clean α-Al2O3(0001) surface, surface Al atom (bonded to 3 O, and to N of the adsorbate; 0.4 Å above the adsorbate-free surface's top heavy atom; one of 3 alike) beside intact adsorbed Al(NMe2)3, surface coverage 0.73 nm⁻² by r2SCAN+rVV10 (remark: partly dissociated, with a bond stretched by over 18%) => d_min(Al–O) 1.72 Å, Al-O bond length (max) 1.80 Å, aluminum–nitrogen bond distance to the adsorbate 1.93 Å